Within LAK, Co3Au in Pm-3m, No. 221 (remark: doubtful: it includes the strain energy of another functional's geometry) is found to have a mixing enthalpy (reference states: Au and Co, both in space group Fm-3m) of 125.1 meV per atom.